DFT results

formula & symmetry & case & functional & magnetic moment [Bohr magnetons per atom] \\
\hline
ErSBr & Pmmn & - & PBE0-1/3 & 1.00 \\
VNiSi3 & Cmmm & - & r2SCAN+rVV10 & 0.37 \\
EuRh2 & Fd-3m & - & DFT-r2SCAN & 2.09 \\
Co2Pt4AuCu & P4mm & +1.5% biaxial strain in the (110) plane & DFT-r2SCAN & 0.66 \\
MnRuSe2 & P-4m2 & - & DFT (LDA) & 0.45 \\
MgInFeCl6 & P312 & - & vdW-DF2 & 0.45 \\
CrPt6In & P4/mmm & - & DFT-r2SCAN & 0.36 \\
CsCrTe2 & R3m & -1% biaxial strain in the (0001) plane & DFT-r2SCAN & 0.75 \\
CoPd2 & Immm & +2.25% biaxial strain in the (001) plane & PBEsol+SOC & 0.88 \\
FeTi2Si2 & P4/mbm & +1% biaxial strain in the (100) plane & DFT-PBEsol & 0.15 \\
Pt2Co5Ni3 & P3m1 & - & WC & 1.15 \\
Ti2WCr3 & P4/mmm & - & DFT-r2SCAN & 0.59 \\